DFT results

Crystal; Space group; Method; Result; measured
hexagonal ZrTaN2; #194; r2SCAN; "theoretical density 11.09 g/cm^3; energy relative to competing phases 137 meV per atom; DOS(EF) 0.45 per eV per atom"; -
rhombohedral LiReN2; #160; r2SCAN; "theoretical density 9.98 g/cm^3; energy relative to competing phases -235 meV per atom; cohesive energy (E_coh) 5.34 eV per atom"; -
orthorhombic ordered Ga0.5Al0.5N; #33; r2SCAN; "theoretical density 4.76 g/cm^3; energy relative to competing phases 2 meV per atom; cohesive energy (E_coh) 5.14 eV per atom"; -
tetragonal PbZr(AsO4)2; #82; r2SCAN; "theoretical density 6.69 g/cm^3; energy relative to competing phases 85 meV per atom; cohesive energy (E_coh) 4.98 eV per atom"; -
orthorhombic Sr3UN4; #42; r2SCAN; "theoretical density 6.56 g/cm^3; energy relative to competing phases 24 meV per atom; cohesive energy (E_coh) 5.01 eV per atom"; -
orthorhombic LuSI; #59; r²SCAN+D4; "theoretical density 5.62 g/cm^3; energy relative to competing phases -21 meV per atom"; LuSI (hexagonal): density = 5.7 g/cm³ (X-ray density)
orthorhombic hafnium monoboride; #63; r²SCAN+rVV10; "theoretical density 12.26 g/cm^3; energy relative to competing phases 23 meV per atom; cohesive energy (E_coh) 7.29 eV per atom; DOS(EF) 0.39 per eV per atom"; HfB (cubic B1, Fm-3m): density = 12.8 g/cm³ (theoretical, from lattice)
orthorhombic RbKO; #62; r2SCAN; "theoretical density 3.66 g/cm^3; energy relative to competing phases 7 meV per atom; cohesive energy (E_coh) 2.59 eV per atom"; -
hexagonal BiTaS2; #194; r2SCAN; "theoretical density 8.67 g/cm^3; energy relative to competing phases 37 meV per atom; cohesive energy (E_coh) 4.94 eV per atom; DOS(EF) 0.19 per eV per atom"; -
orthorhombic In2NbO5; #62; r2SCAN; "theoretical density 6.52 g/cm^3; energy relative to competing phases 142 meV per atom; cohesive energy (E_coh) 5.31 eV per atom; DOS(EF) 0.19 per eV per atom"; -
cubic Li2LaCd; #225; r2SCAN; "theoretical density 4.73 g/cm^3; cohesive energy (E_coh) 2.15 eV per atom; DOS(EF) 1.111 per eV per atom"; -
orthorhombic Cs2AgInP2; #72; r²SCAN+rVV10; "theoretical density 4.95 g/cm^3; energy relative to competing phases 23 meV per atom; cohesive energy (E_coh) 2.87 eV per atom"; -
triclinic KBa4Nb3S12; #1; r²SCAN+rVV10; "theoretical density 3.38 g/cm^3; energy relative to competing phases 31 meV per atom; cohesive energy (E_coh) 5.07 eV per atom"; -
hexagonal Pb3SnSiS7; #173; r²SCAN+rVV10; "theoretical density 5.67 g/cm^3; energy relative to competing phases 25 meV per atom; cohesive energy (E_coh) 3.92 eV per atom"; -
trigonal HgCd2Br6; #162; r²SCAN+rVV10; "theoretical density 5.77 g/cm^3; energy relative to competing phases 8 meV per atom; cohesive energy (E_coh) 2.24 eV per atom"; -
rhombohedral Pb2ThGe2O8; #166; r²SCAN+rVV10; "theoretical density 8.38 g/cm^3; energy relative to competing phases 115 meV per atom; cohesive energy (E_coh) 5.50 eV per atom"; -
hexagonal Zr7B10N2; #187; r2SCAN; "theoretical density 6.34 g/cm^3; energy relative to competing phases 25 meV per atom; cohesive energy (E_coh) 7.08 eV per atom; DOS(EF) 0.23 per eV per atom"; -
orthorhombic ScTiTaO6; #65; r2SCAN; "theoretical density 6.01 g/cm^3; cohesive energy (E_coh) 7.14 eV per atom"; -
Sr6PdCd2; P-62m; r2SCAN; "theoretical density 4.15 g/cm^3; energy relative to competing phases 35 meV per atom; cohesive energy (E_coh) 2.18 eV per atom; DOS(EF) 0.81 per eV per atom"; -
rhombohedral potassium scandium diphosphate; #160; r2SCAN; "theoretical density 2.61 g/cm^3; energy relative to competing phases 39 meV per atom; cohesive energy (E_coh) 5.70 eV per atom"; -
tetragonal MnHfN2; #141; r2SCAN; "theoretical density 9.64 g/cm^3; cohesive energy (E_coh) 6.12 eV per atom; DOS(EF) 0.166 per eV per atom"; -
CuBe2BS4; P-421m; r2SCAN; "theoretical density 3.22 g/cm^3; energy relative to competing phases 7 meV per atom; cohesive energy (E_coh) 4.51 eV per atom"; -
tetragonal PbThTe; #139; r²SCAN+rVV10; "theoretical density 10.34 g/cm^3; cohesive energy (E_coh) 5.03 eV per atom; DOS(EF) 0.253 per eV per atom"; -
triclinic Si7PH7; #1; r²SCAN+rVV10; "theoretical density 1.72 g/cm^3; energy relative to competing phases 42 meV per atom; cohesive energy (E_coh) 3.56 eV per atom"; -